LiLaO2 [P21/c]; r²SCAN; calculated direct gap Eg^dir: 4.51 eV
orthorhombic InAsO4 [Pnma], calculated at 600 K; r²SCAN; third- to second-order force ratio F3/F2 in percent at classical thermal displacements: 21; 100 × τ_4ph⁻¹/τ_total⁻¹ for heat-carrying modes: 16; percentage contribution of tunneling to thermal conductivity: 19